DFT results

formula, case, method, remark, result
the gas-phase dissociative electron attachment e⁻ + SeF → Se + F⁻, -, PBE0-D3(BJ)//ωB97X-D3(BJ), not checked against measurements, reaction threshold energy from thermochemistry at 0 K 0.17 eV
amorphous CaMgSi2O6, "reaction Si-O + H2O → Si-OH + H-O of one molecule with one Si-O bond, at one 1.68 Å bond picked as typical, with the attacked Si bonded to 4 O, and the leaving O to 2 Si and 1 Ca at angles of 89° and 124° to the bond", rev-vdW-DF2 on r2SCAN+rVV10 geometries, not checked against measurements; a learned potential made the glass; other bonds change too; the search is unsure in glasses with a metal; includes a lasting rearrangement of the glass, pre-reaction complex (PRC) formation energy from the free gas molecule and the empty glass host 0.56 eV